[LAK on r2SCAN geometries] amorphous InGaZnO4, In atom (bonded to 5 O; 3.20 Å from the defect) at an O vacancy holding two H (charge +2; as one H on metal and a hydroxyl; the missing O was bonded to 1 In, 1 Ga and 1 Zn; nearest metals Zn at 1.9 Å, Ga at 2.0 Å, In at 2.5 Å, Ga at 2.7 Å and Ga at 3.1 Å) (remark: such values missed their lab check, which had only other elements; a learned potential made the glass; the sign means little, as η is near 1): quadrupole coupling C_Q of ¹¹⁵In = 184 MHz
[r²SCAN] a-InGaO (In:Ga = 2:1), In atom (bonded to 5 O; to 6 O without the defect; 2.60 Å from the defect) at an O vacancy holding one H (charge +1; as H on metal; the missing O was bonded to 3 In and 1 Ga; nearest metals In at 2.1 Å, Ga at 2.1 Å, In at 2.4 Å, In at 2.6 Å and In at 3.3 Å) (remark: such values missed their lab check, which had only other elements; a learned potential made the glass): quadrupole coupling C_Q of ¹¹⁵In = -208 MHz, field-gradient asymmetry η = 0.74
[HSE06 on r2SCAN geometries] a-InGaZnO (In:Ga:Zn = 4:2:3), In atom (bonded to 5 O at 2.04 to 2.17 Å), defect-free, quenched sample 6 (remark: such values missed their lab check, which had only other elements; a learned potential made the glass): quadrupole coupling C_Q of ¹¹⁵In = -129 MHz
[r²SCAN] a-InGaZnO (In:Ga:Zn = 3:1:2), In atom (bonded to 4 O and 1 H; to 5 O without the defect; 1.88 Å from the defect) at interstitial H (charge -1; as H on metal; nearest metals Zn at 1.7 Å, In at 1.9 Å, In at 2.8 Å, Zn at 3.0 Å and Zn at 3.2 Å) (remark: such values missed their lab check, which had only other elements; a learned potential made the glass; usually not the lowest form at this charge; includes a lasting rearrangement of the glass; the sign means little, as η is near 1): quadrupole coupling C_Q of ¹¹⁵In = 321 MHz, field-gradient asymmetry η = 0.96
[r²SCAN] amorphous In-Ga-Zn oxide (In:Ga:Zn = 10:1:1), In atom (bonded to 5 O; 2.83 Å from the defect) at an O vacancy holding one H (charge -1; as H on metal; the missing O was bonded to 2 In and 1 Ga; nearest metals Ga at 2.0 Å, In at 2.7 Å, In at 3.0 Å, In at 3.1 Å and In at 3.4 Å) (remark: such values missed their lab check, which had only other elements; a learned potential made the glass; it may ionize in a larger cell; metals trap two of the electrons, and in HSE06 such forms are almost never as stable as charge +1; includes a lasting rearrangement of the glass): quadrupole coupling C_Q of ¹¹⁵In = -183 MHz, field-gradient asymmetry η = 0.80
[r²SCAN] a-InGaZnO (In:Ga:Zn = 3:1:1), In atom (bonded to 6 O at 2.05 to 2.62 Å), defect-free, quenched sample 1 (remark: such values missed their lab check, which had only other elements; a learned potential made the glass): quadrupole coupling C_Q of ¹¹⁵In = 216 MHz, field-gradient asymmetry η = 0.59
[LAK on r2SCAN geometries] amorphous In-Ga-Zn oxide (In:Ga:Zn = 1:1:2), In atom (with a share of the trapped electrons; neighbours O at 2.14, 2.17, 2.34 and 2.45 Å; nearest metal Zn at 2.62 Å; 1.8 Å from the defect) at an O vacancy (charge 0; the missing O was bonded to 2 In and 2 Zn; nearest metals Zn at 1.7 Å, In at 1.8 Å, In at 2.5 Å, Zn at 2.6 Å and Zn at 3.5 Å) (remark: such values missed their lab check, which had only other elements; a learned potential made the glass): quadrupole coupling C_Q of ¹¹⁵In = -363 MHz, field-gradient asymmetry η = 0.69
[HSE06 on r2SCAN geometries] a-InGaZnO (In:Ga:Zn = 2:2:1), In atom (bonded to 5 O at 2.09 to 2.22 Å), defect-free, quenched sample 4 (remark: such values missed their lab check, which had only other elements; a learned potential made the glass): quadrupole coupling C_Q of ¹¹⁵In = 131 MHz
[HSE06 on r2SCAN geometries] amorphous In2O3, In atom (with a share of the trapped electrons; neighbours O at 2.17, 2.25, 2.26 and 2.33 Å; nearest metal In at 3.12 Å; 1.92 Å from the defect) at an O vacancy (charge 0; the missing O was bonded to 3 In; nearest metals In at 1.9 Å, In at 2.4 Å, In at 3.1 Å, In at 3.7 Å and In at 3.8 Å) (remark: such values missed their lab check, which had only other elements; a learned potential made the glass; the structure isn't a minimum in HSE06; it may ionize in a larger cell; includes a lasting rearrangement of the glass): quadrupole coupling C_Q of ¹¹⁵In = 192 MHz, field-gradient asymmetry η = 0.76
[r²SCAN] a-InZnO (In:Zn = 1:2), In atom (bonded to 5 O; 3.61 Å from the defect) at an O vacancy holding two H (charge 0; as two H on metals; the missing O was bonded to 2 In and 2 Zn; nearest metals Zn at 1.9 Å, In at 2.1 Å, In at 2.2 Å, Zn at 3.0 Å and Zn at 3.3 Å) (remark: such values missed their lab check, which had only other elements; a learned potential made the glass; the sign means little, as η is near 1): quadrupole coupling C_Q of ¹¹⁵In = -130 MHz, field-gradient asymmetry η = 0.98
[r²SCAN] a-InGaZnO (In:Ga:Zn = 2:1:1), In atom (with a share of the trapped electrons; neighbours O at 2.15, 2.18, 2.19, 2.22 and 2.33 Å; nearest metal Ga at 3.06 Å; 2.11 Å from the defect) at an O vacancy (charge 0; the missing O was bonded to 2 In and 2 Zn; nearest metals Zn at 1.6 Å, Zn at 1.9 Å, In at 2.1 Å, In at 2.5 Å and Ga at 3.4 Å) (remark: such values missed their lab check, which had only other elements; a learned potential made the glass; the sign means little, as η is near 1): quadrupole coupling C_Q of ¹¹⁵In = 185 MHz, field-gradient asymmetry η = 0.91
[HSE06 on r2SCAN geometries] amorphous In-Ga oxide (In:Ga = 3:1), In atom (bonded to 6 O; to 5 O without the defect; 2.82 Å from the defect) at interstitial H (charge -1; as a hydroxyl; nearest metals In at 2.5 Å, In at 2.5 Å, In at 2.8 Å, In at 3.0 Å and In at 3.1 Å) (remark: such values missed their lab check, which had only other elements; a learned potential made the glass; it may ionize in a larger cell; metals trap two of the electrons, and in HSE06 such forms are almost never as stable as charge +1; includes a lasting rearrangement of the glass): quadrupole coupling C_Q of ¹¹⁵In = -417 MHz
[HSE06 on r2SCAN geometries] a-InGaO (In:Ga = 1:1), In atom (bonded to 5 O; 2.66 Å from the defect) at interstitial H (charge +1; as a hydroxyl; nearest metals In at 2.6 Å, In at 2.7 Å, Ga at 2.8 Å, In at 2.8 Å and Ga at 2.9 Å) (remark: such values missed their lab check, which had only other elements; a learned potential made the glass): quadrupole coupling C_Q of ¹¹⁵In = 278 MHz